Simulation summary

| formula | case | method | remark | wavenumber of the guest's highest vibration in the harmonic approximation (sheet immobilised) [cm⁻¹] | 2nd largest harmonic wavenumber from the guest-only partial Hessian (sheet frozen) [cm⁻¹] | wavenumber of the guest's 3rd highest vibration in the harmonic approximation (sheet immobilized) [cm⁻¹] |
|---|---|---|---|---|---|---|
| atomic chlorine (one atom) on freestanding 1L 1H-WSe2 with one vacancy in the top Se sublayer | transition-state structure for through-plane transport | r2SCAN+rVV10 | bonds of the sheet break open | 412 | 215 | 165 |